Computed values

Ag2PbS2Te (No. 44)
functional: DFT-LDA
average DOS within approximately ±0.2 eV of the Fermi level: 0.154 states/eV per atom

Sc4PAs3 (Cmmm), +3% uniaxial strain along [010]
functional: WC
average DOS within approximately ±0.2 eV of the Fermi level: 0.133 states/eV per atom